Calculated properties

formula; space group; functional; remark; formation energy [eV per atom]
InGaWO6; P-31c; HSE06 hybrid DFT; doubtful: it includes the strain energy of another functional's geometry; -1.91